Formula, Space group, System, Theory, Remark, Result
NbZrAl4, F-43m, -, RPA@r2SCAN, -, ΔEf -0.4 eV per atom
Sr2Mn4PbSi3, Amm2, with the lattice vectors of Sr2Mn4Si3Ge, BEEF-vdW, -, net spin moment 0.8 μB/atom
TaAu2, Cmmm, on the lattice of TaRh2, r²SCAN, -, N(E) within ~0.2 eV of EF 0.783 states/eV per atom
TiCo7, P-6m2, -, PET-OMat-S (machine-learned potential), -, "stiffness matrix element C44 66.03 GPa; ν_VRH 0.304; speed of sound (longitudinal, polycrystalline) 5.566 km s⁻¹; vt (polycrystal) 2.954 km s⁻¹; Debye temperature derived from elastic moduli 439.4 K"
Zn2Hg3S2Te3, Cm, -, r²SCAN, -, ρ_calc 6.884 g/cm^3; ⟨dNN⟩ 2.543 Å; unit-cell edge length a 22.52 Å; lattice constant b 4.294 Å; unit-cell edge length c 6.106 Å; lattice angle β of the conventional cell 105.4 deg
Hf4NiPd7Al4, P-43m, -, r2SCAN+rVV10, -, ΔEf -0.8 eV per atom
ReVS4, R3m, -, r2SCAN+D3(BJ), -, calculated band gap 0.0 eV
Hf4Pd2AgAu5, I4mm, "I4mm ordering, 40% unlike pairs", LAK, doubtful: it includes the strain energy of another functional's geometry, ΔEf -0.5 eV per atom
TaZr2SiGe, Pmc21, -, GGA-PBEsol, -, N(E) within ~0.4 eV of EF 0.482 states/eV per atom
ZrPt6Cu, P4/mmm, -, PET-MAD-S 1.6 (machine-learned potential), -, modulus of rigidity (Hill average) 75.22 GPa; Hill Young's modulus EH 199.0 GPa; stiffness matrix element C11 264.4 GPa; stiffness matrix element C12 137.4 GPa; stiffness matrix element C13 153.5 GPa; stiffness matrix element C33 270.1 GPa
Zr5TaGe4, P4/m, -2% isotropic strain within the (001) plane, PET-OMAD-S (machine-learned potential), -, volume 18 Å³/atom
SrSnZr2O6, R3, -, LDA+U, -, hole effective mass mh* harmonically averaged over directions 1.303 m_e